Within optB88-vdW//rev-vdW-DF2, CNH2* dissociation into CNH* and H* on the Si-terminated C49-TiSi2(021) surface (a < c < b) (remark: not checked against measurements) is found to have a reaction energy (each species adsorbed separately) of -0.19 eV.
Within optB88-vdW//r2SCAN+rVV10, the reaction N-H* + HfI4 → N-HfI3* + HI at a full inhibitor layer of acetylacetone (enol) (bound by Hacac + NH2* → C5H7O2* + NH3; 3.4 per nm²), less one molecule per cell, on amorphous Si3N4 with 4.3 NH2 and 4.3 NH per nm² (1.16 nm² cell) (remark: not checked against measurements; its edge-sharing tetrahedra may be unusually reactive; one patch of a glass that a learned potential made; the slab has a lower form) is found to have a reaction energy (from the separated reactants to the separated products) of 0.11 eV.
Within r2SCAN+rVV10//rev-vdW-DF2, CH3Br(ads) → CH3(ads) + Br(ads) on hexagonal MoSi2(10-11) (Si termination) (remark: not checked against measurements; the surface itself rearranges) is found to have a reaction energy (each species adsorbed separately) of -2.12 eV.
the reaction CH2C(C)C* → CH2CC* + C* on Ru(0001) was studied in rev-vdW-DF2 (remark: not checked against measurements), where its reaction energy (each species adsorbed separately) equals -0.64 eV.
Within r2SCAN+rVV10//rev-vdW-DF2, CCO* → C2* + O* on Rh(111) precovered with 7.9 O/nm² (1.01 nm² cell) (remark: not checked against measurements; the layer rearranges into a higher form than its reference, and a lower one may exist; the search may have missed a lower arrangement of the layer; the slab's lower magnetic state isn't used) is found to have a reaction energy (each species adsorbed separately) of 2.51 eV.
CH3CH(CH3)NC(CH3)NC(CH3)CH3* dissociation to CH3CH(CH3)NC(CH3)NC(CH2)CH3* + H* at the (111) surface of copper was studied in r2SCAN+rVV10//rev-vdW-DF2 (remark: not checked against measurements), where its reaction energy (each species adsorbed separately) equals -0.32 eV.
the reaction HBr* + O* → OH* + Br* on Mo(111) was studied in optB88-vdW//rev-vdW-DF2 (remark: not checked against measurements), where its reaction energy (each species adsorbed separately) equals -1.90 eV.
Within r2SCAN+rVV10, the ligand transfer F* + Si(CH3)4 → CH3* + SiF(CH3)3, which hands CH3 to a top Al atom (originally bonded to 2 O and 2 F) on amorphous Al2O3 (7.2 F nm⁻²) (1.11 nm² cell) (remark: not checked against measurements; one patch of a glass that a learned potential made; the product has a lower form; the surface is metastable, as it has a lower form) is found to have a reaction energy (from the separated reactants to the separated products) of 0.61 eV and a desorption energy of the gaseous product of 0.69 eV.
Within r2SCAN+rVV10, the reaction HfCp2Cl2 → Hf(C5H5)2Cl* + Cl* (opening one of the surface's Si-Si bonds; HfCp2Cl2 = dichlorobis(cyclopentadienyl)hafnium) on H-terminated Si(100)-(2×1), one H per surface dimer atom (1.18 nm² cell) (remark: not checked against measurements) is found to have a reaction energy (from the separated reactants to the adsorbed products) of 0.21 eV.
Within optB88-vdW//rev-vdW-DF2, the reaction BH* → B* + H* on Ir(211) precovered with 14.6 F per nm² (1.09 nm² cell) (remark: not checked against measurements; the layer rearranges into a higher form than its reference, and a lower one may exist; an adsorbed state may be short-lived; the layer has a lower arrangement that the search missed; the products may have a lower form, or attract) is found to have a reaction energy (each species adsorbed separately) of 1.15 eV.
Within RPBE//r2SCAN+rVV10, the reaction AlMe3 → C3H8Al* + H* (by C-H scission, with the H going to the surface's N; AlMe3 = trimethylaluminium) on clean (100)-oriented TiN surface (1.16 nm² cell) (remark: not checked against measurements; the product is barely a minimum) is found to have a reaction energy (from the separated reactants to the adsorbed products) of 1.04 eV.
Within r2SCAN+rVV10//rev-vdW-DF2, the decomposition of surface-bound Ta(CH3)2Cl2 to surface-bound Ta(CH3)Cl2 and CH3 on aluminum-terminated Al3Ta(110) (remark: this method puts whole depositions too far uphill) is found to have a reaction energy (each species adsorbed separately) of 0.24 eV.
Within rev-vdW-DF2//r2SCAN+rVV10, the etch step *WBr3 + *Br → WBr4(g) (the W is an adatom, and takes Br from the terrace) on W(110) with 0.9 Br/nm² on the terrace (1.13 nm² cell) (remark: not checked against measurements; the initial surface has a lower form) is found to have a reaction energy (to the adsorbed product in its lowest form found) of 0.25 eV.
Within rev-vdW-DF2//r2SCAN+rVV10, the reaction O-H* + SiMe3(NMe2) → O-SiMe3* + HNMe2 (SiMe3(NMe2) = (dimethylamino)trimethylsilane) on (101) surface of α-cristobalite SiO2 with 4.9 single Si-OH groups per nm² (1.63 nm² cell) (remark: not checked against measurements) is found to have a reaction energy (from the separated reactants to the adsorbed products) of -1.07 eV, a reaction energy (from the separated reactants to the separated products) of -0.83 eV and a desorption energy of the gaseous product of 0.23 eV.
Within rev-vdW-DF2, the dissociation step *Ni(CH2CHCH2)2 → *Ni(CH2CHCH2) + *CH2CHCH2 on the (110) facet of NiAl terminated by both Al and Ni (remark: this method puts whole depositions too far uphill) is found to have a reaction energy (each species adsorbed separately) of -0.45 eV.
Within rev-vdW-DF2, the reaction Al(CH3)I2* → AlI2* + CH3* on Al-terminated Al3Ti(110) (remark: this method puts whole depositions too far uphill) is found to have a reaction energy (each species adsorbed separately) of 0.23 eV.
Within r2SCAN+rVV10//rev-vdW-DF2, the dissociation of adsorbed Ni(CH3C(O)CHC(CH2)O)(acac) into Ni(acac)* and CH3C(O)CHC(CH2)O* on Ni(111) (acac: acetylacetonate) (remark: this method puts whole depositions too far uphill; its magnetic state may differ from rev-vdW-DF2's) is found to have a reaction energy (each species adsorbed separately) of 0.72 eV.
Within rev-vdW-DF2//r2SCAN+rVV10, the reaction S (adatom) + Si (top layer) → S (top layer) + Si (adatom) (an adatom's exchange into the top layer) on clean strained Si(001)-(2×1), ε_∥ = −1.5% (2.29 nm² cell) (remark: not checked against measurements; a bare dimer is flat rather than buckled in some state) is found to have a reaction energy of 0.66 eV and a reaction energy (to the product, at the best site found) of 0.40 eV.
Within rev-vdW-DF2, the decomposition of chemisorbed or physisorbed C2H5 to surface-bound CH3CH and H on Ni/Si-terminated NiSi(111) (remark: not checked against measurements) is found to have a reaction energy (each species adsorbed separately) of 0.13 eV.
Within rev-vdW-DF2, MoO2(NH)* → MoO(OH)N* on the Mo/N-terminated β-Mo2N(001) surface (remark: this method puts whole depositions too far uphill) is found to have a reaction energy (each species adsorbed separately) of 0.40 eV.